Computed values

formula & space group & case & functional & remark & Franck–Condon shift d$_{FC}$ in charge state -1, from the geometry of charge state 0 [eV] & Huang–Rhys factor S for relaxation in charge state -1 from the geometry of charge state 0 \\
\hline
diamond cubic Si & Fd-3m & Au on Si's site next to N on Si's site, net spin 2 μB at charge 0 and 1 μB at charge -1 & r2SCAN & the spin is unsure; from an extrapolated curve; such values missed their lab check & 0.13 & 8.6 \\